According to r2SCAN, La₂Cu₂AsO₂Se in P4mm has a magnetic moment of 0.0 μB per atom. According to r²SCAN+rVV10, Ag2PdAuCl8 in P-1 has a magnetic moment of 0.1 μB per atom. According to r2SCAN, Gd₂NiRhB₂N₂ in P-4m2 has a magnetic moment of 0.0 μB per atom. At the r2SCAN level, Mn4SnSe8 in R-3m shows a magnetic moment of 1.1 μB per atom. According to r²SCAN+U+rVV10, C₁₂H₁₈Co₃N₄O₁₈ in P-1 has a magnetic moment of 0.1 μB per atom. At the r²SCAN+U level, CoPtAsO₆ in P-31c shows a magnetic moment of 0.4 μB per atom. According to r²SCAN+U, CrNbO4 in C2/m has a magnetic moment of 0.0 μB per atom. According to r²SCAN+U, MgNi₂AsO₆ in P1 has a magnetic moment of 0.0 μB per atom.